compound	system	functional	remark	result
a-SiO2 with an OH site density of 4.1 sites/nm²	reaction [C11H19O2]* + Ru(tmm)(CO)3 → [C11H19O2]Ru(tmm)(CO)2* + CO (Ru(tmm)(CO)3 = tricarbonyl(trimethylenemethane)ruthenium) at a full inhibitor layer of 2,2,6,6-tetramethyl-3,5-heptanedione (enol) (bound by Hthd + OH* → C11H19O2* + H2O; 1.4 per nm²), less one molecule per cell,, cell footprint 1.45 nm², gas pressure set to 10 Pa	transition-state theory on optB88-vdW//r²SCAN+rVV10	not checked against measurements; from a constrained structure, not a true saddle; one patch of a glass that a learned potential made; the slab has a lower form; with estimated vibrations	log10 of the rate constant from the adsorbed state in s⁻¹ at 250 °C -28.0
amorphous Si3N4 with 4.3 NH2 and 4.3 NH per nm²	reaction RuO4 → RuO4* (in which the surface's Si-N bond parts) at a full inhibitor layer of 2,2,6,6-tetramethyl-3,5-heptanedione (enol) (bound by Hthd + NH2* → C11H19O2* + NH3; 1.7 per nm²), less one molecule per cell,, 1.16 nm² cell, gas at 10 Pa	transition-state theory on HSE06-D3(BJ)//r²SCAN+rVV10	not checked against measurements; from a constrained structure, not a true saddle; its edge-sharing tetrahedra may be unusually reactive; one patch of a glass that a learned potential made; the reference layer relaxed to a lower form; the slab has a lower form; with estimated vibrations	log10 of the rate constant from the adsorbed state in s⁻¹ at 250 °C -26.0
a-HfO2 with an OH site density of 6.7 sites/nm²	reaction MoO2Cl2 → MoO2Cl* + Cl* at a full inhibitor layer of ethanol (bound by EtOH + OH* → C2H5O* + H2O; 5.9 per nm²), cell footprint 1.19 nm², gas pressure set to 10 Pa	transition-state theory on optB88-vdW//r²SCAN+rVV10	not checked against measurements; one patch of a glass that a learned potential made; with estimated vibrations	log10 of the rate constant from the adsorbed state in s⁻¹ at 400 °C 2.3